Computed values

ScMn5Ga7 [Imm2] was studied in DFT (r2SCAN), where its formation energy per atom equals -0.25 eV/atom.